Computed values

Within DD-PBE0, interstitial H in amorphous InGaZnO4 of low density (5.24 g/cm³) (remark: a learned potential made the glass; not checked against measurements; leaves out levels buried in the valence band; some of its traps are shallow in r2SCAN, and may ionise in a larger cell) is found to have a standard deviation over sites of the filled Kohn-Sham defect level (charge -1, as a hydroxyl beside two trapped electrons) of 0.50 eV.